hybrid DFT (HSE06) gives the (110) surface plane of LaYRhCu intermetallic (space group F-43m) (7.4 Å slab) a work function φ of 3.01 eV.

hybrid DFT (HSE06) gives the (11-20) surface plane of Hf<sub>4</sub>C<sub>2</sub>AsSe (space group P-6m2) (6.8 Å slab) a work function φ of 3.79 eV.

DFT-LDA gives the (10-10) surface plane of YAuIn intermetallic (space group P-62m) (19.8 Å slab) a work function φ of 3.27 eV.

hybrid DFT (HSE06) gives the (110) surface plane of half-Heusler TiNiSb (10.4 Å slab) a work function φ of 4.46 eV.

hybrid DFT (HSE06) gives the (11-20) surface plane of titanium vanadium carbide (Ti<sub>2</sub>VC) (space group P6<sub>3</sub>/mmc) (5.9 Å slab) a work function φ of 3.23 eV.

DFT (PBEsol) gives the (10-10) surface plane of MgAu<sub>2</sub>AgAl<sub>2</sub> intermetallic (space group P-3m1) (15.5 Å slab) a work function φ of 4.64 eV.

DFT (r2SCAN) predicts that the (11-20) surface plane of Zr<sub>2</sub>Ni<sub>3</sub>CuGa<sub>2</sub> intermetallic (space group P3m1) (4.1 Å slab) has a work function φ of 4.32 eV.

DFT (r2SCAN) gives the (100) surface plane of TiTa<sub>2</sub>Nb<sub>2</sub> intermetallic (space group C2/m) (6.7 Å slab) a work function φ of 3.86 eV.